{"formula": "TaYN2O", "sg": "Pmc2_1, No. 26", "case": "at 10 gigapascals", "xc": "SOGGA", "electron band mass [m_0]": 1.33}